anatase TiO₂:In,W (2 In and 1 W at Ti sites, 16-formula-unit cell), most stable configuration found, cell and ions fully relaxed, C2 symmetry, ideal anatase axes (a ≤ b), single-domain response at fixed strain, T = 0 K by GGA-PBEsol (remark: the same calculation in r2SCAN+rVV10 missed its lab check; seems to include a switch that may be irreversible; the cell is polar, so this may be a frozen ferroelectric's response) => b-axis large-signal dielectric constant κ for a ±1 MV/cm field swing 84.2, induced polarisation along the b axis at 1 MV/cm, in the stiffer sense 4.57 μC cm⁻², energy stored per unit volume in a 1 MV/cm field along the stiffer of the ±b directions 2.25 J/cm³, change in polarization on applying 1 MV/cm along the softer of the ±b directions 10.16 μC cm⁻², stored energy density at 1 MV/cm along the b axis for the softer field polarity 2.42 J/cm³
perovskite polymorph of KNbO₃, (110) film, biaxial in-plane strain of -2%, Amm2 symmetry, pseudocubic axes a ≤ b, single ferroelectric domain at 0 K, constant strain by GGA-PBEsol (remark: the same calculation in r2SCAN+rVV10 missed its lab check; the cell is polar, so this may be a frozen ferroelectric's response) => effective out-of-plane k value over ±1 MV/cm 28.7, induced OOP polarization at 1 MV/cm (dielectrically stiffer sense) 2.33 μC cm⁻², out-of-plane energy storage density at 1 MV/cm (stiffer polarity) 1.14 J/cm³
perovskite-phase SrHfO₃ with Zn occupying 1 of the Sr sites in 8 formula units, zero-stress geometry, space group Pm, pseudocubic a ≤ b ≤ c, one domain, T = 0 K, clamped lattice by DFT-LDA (remark: not checked against measurements) => b-axis large-signal dielectric constant κ for a ±1 MV/cm field swing 25.3, induced dielectric polarization P_ind (E ∥ b, 1 MV/cm) 2.15 μC cm⁻², stored energy density at 1 MV/cm along the b axis 1.07 J/cm³
perovskite BaZrO3 with 1 Bi for Ba and 1 K for Ba in 8 formula units, lowest arrangement found, stress-free, space group Pm, pseudocubic axes a ≤ b ≤ c, single domain at 0 K and fixed strain by DFT-LDA (remark: not checked against measurements; the cell is polar, so this may be a frozen ferroelectric's response) => ε_r along a between E = −1 and +1 MV/cm 41.7, polarization change ΔP along a under an applied field of 1 MV/cm 3.60 μC cm⁻², dielectric energy density under a field of 1 MV/cm applied along a 1.80 J/cm³
perovskite-phase SrZrO₃ with Si occupying 1 of the Zr sites in 8 formula units, monodomain R3̄ crystal, stress-free lattice, a ≤ b ≤ c in the pseudocubic frame, fixed-strain values at 0 K by DFT-LDA (remark: not checked against measurements) => c-axis large-signal dielectric constant κ for a ±1 MV/cm field swing 46.2, induced polarisation along the c axis at 1 MV/cm 4.00 μC cm⁻², stored energy density U under an electric field of 1 MV/cm along c 1.97 J/cm³